First-principles data

According to LDA, TaPtGa (#194) has a softest optical mode frequency at q = 0 (negative if unstable) of 37.10 cm^-1.

At the vdW-DF3-opt2 level, strontium dioxide (#71) (at 7.5 GPa) shows a calculated lowest direct bandgap of 2.175 eV.

According to r2SCAN, ordered Mg$_{0.5}$Cd$_{0.5}$Se (#115) (using the MgCdS$_2$ cell parameters) has a calculated bandgap energy of 2.49 eV.

According to rVV10, RuAlCl6 (R-3m) (+2% uniaxial strain along [0001], other dimensions held) (remark: not the ground state; doubtful: the run may have ended in a false, metastable or unconverged electronic or spin state) has a calculated bandgap energy of 0.00 eV.

At the r2SCAN level, Hf$_3$Fe$_2$Ni (#123) (+1% [100] uniaxial strain) shows a density of states N(E) averaged over approximately E$_F$ ± 0.2 eV of 0.765 states/eV per atom, an elastic strain energy of 1.205 meV/atom and an applied uniaxial stress (σ > 0 for tension) of 2.396 GPa.

At the r2SCAN level, Li$_2$TlAsCl$_6$ (#148) shows a density of 3.139 g/cm³, a mean nearest-neighbour distance of 2.581 angstrom, a lattice parameter a of 6.378 angstrom, a unit cell dimension c of 22.79 angstrom and an average of the 3 shortest interatomic distances from the Cl site of 2.550 angstrom.

According to BEEF-vdW, HfZr$_2$Au (#123) has a softest optical mode frequency at q = 0 (negative if unstable) of 71.35 cm^-1.

According to PBEsol, ordered Ba$_{0.5}$Sr$_{0.5}$CaGe (#31) has a calculated lowest direct bandgap of 0.229 eV.